First-principles data

r2SCAN+rVV10 run on SrAgAs (P63/mmc), (10-12) surface finished: surface energy per unit area = 0.90 J m⁻²